Simulation summary

| Crystal | System | Method | Remark | Result |
|---|---|---|---|---|
| an extra O atom in amorphous Ru46W28N26 | in one cell, at the most stable site, with nearby atoms W 1.95, W 2.11, W 2.15 Å away, without zero-point energy | DFT-r2SCAN | not checked against measurements; a site's energy may be too low, if the glass itself settled; a most stable site has a host atom moved to another place, and a lower one may have been missed; a learned potential made the glass | incorporation energy per atom at the most stable site (triplet O₂ gas reference) -2.58 eV |
| an extra B atom in amorphous Ta2N | mean over cells, without zero-point energy | RPBE on rescaled r2SCAN geometries | not checked against measurements; a most stable site has a host atom moved to another place, and a lower one may have been missed; a site's energy may be too low, if the glass itself settled; a learned potential made the glass | heat of solution per atom at the most favorable site, relative to α-rhombohedral B -1.51 eV |
| added boron atom in amorphous WN | average over simulation cells, zero-point energy not included | DFT-r2SCAN | not checked against measurements; a most stable site has a host atom moved to another place, and a lower one may have been missed; a learned potential made the glass | heat of solution per atom at the most favorable site, relative to α-rhombohedral B -1.13 eV |
| added boron atom in amorphous Ti₃₇Al₂₇C₃₆ | in one cell, at the most stable site, with nearby atoms C 1.55, C 1.63, Ti 2.19, Al 2.32, Al 2.33, Ti 2.33, Ti 2.48 Å away, without zero-point energy | DFT-r2SCAN | not checked against measurements; a learned potential made the glass | heat of solution per atom at the most favorable site, relative to α-rhombohedral B -1.02 eV |